Sc<sub>3</sub>Rh<sub>4</sub>Ga [R-3m, no. 166]; r2SCAN meta-GGA; bulk modulus K 163 GPa
NiPd2Cu2 [C2/m]; r2SCAN meta-GGA; bulk modulus K 174 GPa
CaCo<sub>2</sub>(P<sub>2</sub>O<sub>7</sub>)<sub>2</sub> [P1, no. 1]; r2SCAN+U; bulk modulus K 84 GPa
Y<sub>2</sub>Ta<sub>2</sub>C<sub>3</sub> [C2/m, no. 12]; r2SCAN meta-GGA; bulk modulus K 155 GPa